1. perovskite SrZrO₃ supercell of 8 formula units with 1 Sr removed and 2 H added interstitially, unstressed, most stable arrangement identified, Pm space group, pseudo-cubic notation with a ≤ b ≤ c: LDA (remark: not checked against measurements; includes local shifts around the defects) avg. Zr polar shift ∥ a 0.057 angstrom, polar displacement parallel to b averaged over zirconium sites 0.000 angstrom, polar displacement parallel to c averaged over zirconium sites 0.017 angstrom
2. perovskite SrZrO3 with 1 La for Sr and 1 K for Sr in 8 formula units, lowest arrangement found, stress-free, space group Pm, pseudocubic axes a ≤ b ≤ c: r2SCAN+rVV10 (remark: not checked against measurements; includes local shifts around the defects) avg. Zr polar shift ∥ a 0.000 angstrom, polar displacement parallel to b averaged over zirconium sites 0.009 angstrom, polar displacement parallel to c averaged over zirconium sites 0.018 angstrom
3. perovskite (BaZrO₃)_8 containing 1 Zr-site Y and 1 O-site F, most favorable arrangement found, cell and ions relaxed, space group Cm (No. 8), referred to pseudo-cubic axes a ≤ b ≤ c: LDA (remark: not checked against measurements; includes local shifts around the defects) avg. Zr polar shift ∥ a 0.013 angstrom, polar displacement parallel to b averaged over zirconium sites 0.000 angstrom, polar displacement parallel to c averaged over zirconium sites 0.000 angstrom
4. 8-formula-unit perovskite SrZrO₃ cell containing 1 Ga in place of Zr and 1 H on interstitial sites, lowest-energy configuration found, zero stress, space group P1, pseudocubic axes with a ≤ b ≤ c: LDA (remark: not checked against measurements; includes local shifts around the defects) avg. Zr polar shift ∥ a 0.001 angstrom, polar displacement parallel to b averaged over zirconium sites 0.004 angstrom, polar displacement parallel to c averaged over zirconium sites 0.017 angstrom